Simulation summary

## V atom substituting for Mo in a free-standing 2H-MoS₂ monolayer at +4% biaxial strain
DFT-HSE06 results
remark: such values missed their lab check
charge-state transition level (0/-) referenced to the VBM: 0.63 eV
charge-state transition level (0/-) under the CBM: 0.65 eV
vacuum-referenced (0/-1) charge transition level: -5.52 eV

## 3C-silicon carbide, substitutional sodium impurity at the carbon site (Na_C)
r2SCAN with HSE06 band edges results
remark: an unsure finite-size correction
charge-state transition level (3+/2+) referenced to the VBM: 1.07 eV
charge-state transition level (3+/2+) under the CBM: 1.16 eV

## alpha-aluminium oxide, substitutional rhodium impurity at the aluminum site (Rh_Al), net spin 2 μB at charge -2 and 1 μB at charge -3
DFT-HSE06 results
remark: one charge is never the lowest (negative U)
charge-state transition level (2-/3-) referenced to the VBM: 7.95 eV
charge-state transition level (2-/3-) under the CBM: 0.17 eV

## low quartz (silicon dioxide), missing oxygen atom neighboring a substitutional hafnium impurity at the silicon site (V_O–Hf_Si), net spin 0 μB at charge +2 and 1 μB at charge +1, in a metastable form at charge +2
DFT-HSE06 results
remark: one charge is never the lowest (negative U)
charge-state transition level (2+/+) referenced to the VBM: 3.23 eV
charge-state transition level (2+/+) under the CBM: 4.59 eV

## monoclinic HfO2 (P21/c), Ti on Hf's site next to interstitial F, in its lowest form at each charge
DD-r2SCAN results
remark: not checked against measurements
charge-state transition level (-/2-) referenced to the VBM: 4.29 eV
pressure coefficient of the (-1/-2) transition level relative to the valence band maximum: 30 meV/GPa
pressure derivative of the (-1/-2) level depth below the conduction-band minimum: -22 meV/GPa

## Zr on W's site beside a vacancy of S in free-standing monolayer 2H-WS2
dielectric-dependent range-separated hybrid r2SCAN results
remark: such values missed their lab check
charge-state transition level (0/-) referenced to the VBM: 1.16 eV
charge-state transition level (0/-) under the CBM: 1.77 eV
vacuum-referenced (0/-1) charge transition level: -5.27 eV
charge-state transition level (-/2-) referenced to the VBM: 2.13 eV
charge-state transition level (-/2-) under the CBM: 0.80 eV
vacuum-referenced (-1/-2) charge transition level: -4.30 eV

## β-silicon nitride, missing silicon atom neighboring a missing nitrogen atom (V_Si–V_N), on the N site with 3 Si neighbours at a mean 1.73 Å, net spin 1 μB at charge -2 and 0 μB at charge -3
DFT-HSE06 results
remark: one charge is never the lowest (negative U)
charge-state transition level (2-/3-) referenced to the VBM: 2.39 eV
charge-state transition level (2-/3-) under the CBM: 3.38 eV

## magnesia (MgO) (Fm3̄m), nitrogen interstitial (Nᵢ)
DFT-HSE06 results
remark: a lower state may be missing; the host's gap may be too narrow; this method missed its lab check
charge-state transition level (+/0) referenced to the VBM: 2.39 eV
charge-state transition level (+/0) under the CBM: 4.15 eV
charge-state transition level (0/-) referenced to the VBM: 3.85 eV
charge-state transition level (0/-) under the CBM: 2.69 eV

## Cr_Zr point defect in suspended monolayer 1T-ZrS₂
rev-vdW-DF2 results
remark: such values missed their lab check
charge-state transition level (2+/+) referenced to the VBM: -0.23 eV
charge-state transition level (2+/+) under the CBM: 1.37 eV
vacuum-referenced (+2/+1) charge transition level: -6.83 eV
charge-state transition level (+/-) referenced to the VBM: -0.03 eV
charge-state transition level (+/-) under the CBM: 1.17 eV
vacuum-referenced (+1/-1) charge transition level: -6.63 eV

## tantalum(V) nitride (Ta₃N₅) (Cmcm), substitutional copper impurity at the tantalum site (Cu_Ta), on the 8f site with 6 N neighbours at a mean 2.09 Å
DD-RSH-CAM results
remark: less sure for a partly filled d or f shell; this method missed its lab check
charge-state transition level (2+/+) referenced to the VBM: 0.58 eV
charge-state transition level (2+/+) under the CBM: 1.72 eV
charge-state transition level (+/3-) referenced to the VBM: 1.39 eV
charge-state transition level (+/3-) under the CBM: 0.91 eV

## h-BN (P63/mmc), Be on B's site
r2SCAN+rVV10 with HSE06 band edges + a polaron self-interaction correction results
remark: may be too deep; the host's gap may be too narrow; this method missed its lab check
charge-state transition level (0/-) referenced to the VBM: 1.24 eV
charge-state transition level (0/-) under the CBM: 4.27 eV
experiment: BN (cubic (zincblende), F-43m): defect level above the valence band = 0.23 eV (single crystal, for Be, acceptor, activation energy from electrical properties); BN (cubic, F-43m): defect level above the valence band = 0.23 eV (for Be, acceptor, activation energy)

## Au on Mo's site in free-standing monolayer 2H-MoTe2
rev-vdW-DF2 results
remark: such values missed their lab check
charge-state transition level (2+/+) referenced to the VBM: -0.40 eV
charge-state transition level (2+/+) under the CBM: 1.51 eV
vacuum-referenced (+2/+1) charge transition level: -5.48 eV
charge-state transition level (+/0) referenced to the VBM: 0.01 eV
charge-state transition level (+/0) under the CBM: 1.10 eV
vacuum-referenced (+1/0) charge transition level: -5.07 eV

## 2H-tungsten diselenide, substitutional carbon impurity at the tungsten site (C_W)
r2SCAN+rVV10 with HSE06 band edges results
charge-state transition level (0/-) referenced to the VBM: 0.70 eV
charge-state transition level (0/-) under the CBM: 0.80 eV
charge-state transition level (-/2-) referenced to the VBM: 1.08 eV
charge-state transition level (-/2-) under the CBM: 0.42 eV

## monoclinic zirconium oxide, substitutional calcium impurity at the zirconium site (Ca_Zr)
r2SCAN with HSE06 band edges results
remark: the host's gap may be too narrow; the carriers probably lie mostly on the host's atoms
charge-state transition level (0/2-) referenced to the VBM: 1.17 eV
charge-state transition level (0/2-) under the CBM: 4.04 eV

## tetragonal BaTiO3 (P4mm), Sb on Ba's site
G0W0 from r2SCAN + r2SCAN relaxation energies results
remark: the perfect host is probably unstable at 0 K; the host's gap is unsure; not converged with the cell's size; not checked against measurements
charge-state transition level (3+/+) referenced to the VBM: 0.38 eV

## cadmium atom replacing indium in a free-standing InSe monolayer
dielectric-dependent range-separated hybrid r2SCAN results
remark: such values missed their lab check
charge-state transition level (+/0) referenced to the VBM: 0.95 eV
charge-state transition level (+/0) under the CBM: 2.23 eV
vacuum-referenced (+1/0) charge transition level: -5.99 eV
charge-state transition level (0/-) referenced to the VBM: 1.45 eV
charge-state transition level (0/-) under the CBM: 1.73 eV
vacuum-referenced (0/-1) charge transition level: -5.50 eV

## indium atom replacing gallium in a free-standing GaSe monolayer
r2SCAN+rVV10 + SOC results
remark: such values missed their lab check
charge-state transition level (0/-) referenced to the VBM: 2.91 eV
charge-state transition level (0/-) under the CBM: -0.34 eV
vacuum-referenced (0/-1) charge transition level: -3.15 eV

## zinc-blende AlP (F-43m), interstitial C
r2SCAN with HSE06 band edges results
remark: a lower state may be missing; a charge may not be stable
charge-state transition level (2+/+) referenced to the VBM: 0.23 eV
charge-state transition level (2+/+) under the CBM: 2.05 eV
charge-state transition level (-/2-) referenced to the VBM: 2.24 eV
charge-state transition level (-/2-) under the CBM: 0.04 eV

## N-for-Se substitution in suspended single-layer SnSe with puckered (phosphorene-like) structure
dielectric-dependent range-separated hybrid r2SCAN results
remark: one charge is never the lowest in HSE06 (negative U); such values missed their lab check
charge-state transition level (+/0) referenced to the VBM: 0.59 eV
charge-state transition level (+/0) under the CBM: 1.60 eV
vacuum-referenced (+1/0) charge transition level: -4.49 eV
charge-state transition level (0/-) referenced to the VBM: 0.61 eV
charge-state transition level (0/-) under the CBM: 1.58 eV
vacuum-referenced (0/-1) charge transition level: -4.47 eV

## IGZO (InGaZnO₄) (P2/m), missing zinc atom neighboring a substitutional tungsten impurity at the indium site (V_Zn–W_In), with its cations ordered, in its lowest form at each charge
DD-r2SCAN results
remark: not checked against measurements
charge-state transition level (2+/+) referenced to the VBM: 1.03 eV
pressure coefficient of the (+2/+1) transition level relative to the valence band maximum: -24 meV/GPa
pressure derivative of the (+2/+1) level depth below the conduction-band minimum: 47 meV/GPa

## wurtzite aluminum nitride (P6₃mc), substitutional niobium impurity at the aluminum site (Nb_Al)
r2SCAN with HSE06 band edges results
remark: less sure for a partly filled d or f shell; the host's gap may be too narrow
charge-state transition level (2+/+) referenced to the VBM: 2.91 eV
charge-state transition level (2+/+) under the CBM: 2.69 eV
charge-state transition level (+/0) referenced to the VBM: 3.65 eV
charge-state transition level (+/0) under the CBM: 1.95 eV
charge-state transition level (0/-) referenced to the VBM: 5.20 eV
charge-state transition level (0/-) under the CBM: 0.40 eV

## rhombohedral yttrium oxyfluoride, substitutional sulfur impurity at the fluorine site (S_F)
r2SCAN with HSE06 band edges results
remark: the host's gap may be too narrow; this method missed its lab check
charge-state transition level (+/-) referenced to the VBM: 2.39 eV
charge-state transition level (+/-) under the CBM: 4.25 eV

## an extra Ru atom in amorphous SiO2 with one OH group to six Si, mean over cells' lowest sites
PBEsol on r2SCAN geometries results
remark: not checked against measurements; the glass is a bond-switching model; this method may prefer other sites
charge-state transition level (2+/+) referenced to the VBM: 1.16 eV
charge-state transition level (+/0) referenced to the VBM: 2.69 eV
charge-state transition level (0/-) referenced to the VBM: 3.90 eV

## O at an interstitial site in amorphous In-Zn oxide (In:Zn = 1:3 at. ratio), at a site where it rests at charge 0 as a peroxide ion, with O bonded to Zn at 2.00 Å, Zn at 2.08 Å, Zn at 2.22 Å, and O bonded to Zn at 2.04 Å, In at 2.13 Å, Zn at 2.13 Å
DFT-r2SCAN results
remark: a learned potential made the glass; not checked against measurements, and a related check on crystals missed; one site in one model
charge-state transition level (0/2-) referenced to the VBM: 0.37 eV

## YAG (yttrium aluminum garnet), substitutional zirconium impurity at the yttrium site (Zr_Y)
r2SCAN with HSE06 band edges results
remark: less sure for a partly filled d or f shell; a charge may not be stable; the carriers may be the host's own; the host's gap may be too narrow; this method missed its lab check
charge-state transition level (0/-) referenced to the VBM: 6.16 eV
charge-state transition level (0/-) under the CBM: 0.10 eV

## c-indium sesquioxide, substitutional lanthanum impurity at the indium site (La_In), on the 24d site with 6 O neighbours at a mean 2.19 Å
DD-RSH-CAM results
remark: less sure for a partly filled d or f shell; a charge may not be stable; the carriers may be the host's own; the host's gap may be too wide
charge-state transition level (2+/+) referenced to the VBM: 1.18 eV
charge-state transition level (2+/+) under the CBM: 2.49 eV

## interstitial Ag in amorphous SiO₂, mean over cells' lowest sites
HSE06 on r2SCAN geometries results
remark: not checked against measurements; a learned potential made the glass
charge-state transition level (+/0) referenced to the VBM: 4.88 eV
charge-state transition level (0/-) referenced to the VBM: 6.15 eV

## trigonal Te (P3121), interstitial Ta
DFT-HSE06 results
remark: an unsure finite-size correction; a lower state may be missing; spin-orbit coupling matters here, and is left out; less sure for a partly filled d or f shell; a charge may not be stable; this method missed its lab check
charge-state transition level (3+/2+) referenced to the VBM: 0.09 eV
charge-state transition level (3+/2+) under the CBM: 0.64 eV

## Nb on Mo's site in free-standing monolayer MoSSe (Janus 2H)
dielectric-dependent range-separated hybrid r2SCAN results
remark: such values missed their lab check
charge-state transition level (+/0) referenced to the VBM: 0.13 eV
charge-state transition level (+/0) under the CBM: 2.46 eV
vacuum-referenced (+1/0) charge transition level: -6.21 eV
charge-state transition level (0/-) referenced to the VBM: 0.92 eV
charge-state transition level (0/-) under the CBM: 1.67 eV
vacuum-referenced (0/-1) charge transition level: -5.41 eV

## zinc-blende boron phosphide, substitutional carbon impurity at the boron site (C_B)
r2SCAN with HSE06 band edges results
remark: may be too deep; only probably shallow; this method missed its lab check
charge-state transition level (+/0) referenced to the VBM: 1.88 eV
charge-state transition level (+/0) under the CBM: 0.08 eV

## α-calcium fluoride, ruthenium interstitial (Ruᵢ)
G0W0 from r2SCAN + r2SCAN relaxation energies results
remark: a lower state may be missing; less sure for a partly filled d or f shell; an unsure finite-size correction; a charge may not be stable; the host's gap may be too narrow; not converged with the cell's size; not checked against measurements
charge-state transition level (2-/3-) referenced to the VBM: 10.68 eV

## Ni_Se point defect in suspended monolayer 1T-PtSe₂
r2SCAN+rVV10 + SOC results
remark: an unsure charge correction; such values missed their lab check
charge-state transition level (-/2-) referenced to the VBM: 2.13 eV
charge-state transition level (-/2-) under the CBM: -0.74 eV
vacuum-referenced (-1/-2) charge transition level: -3.62 eV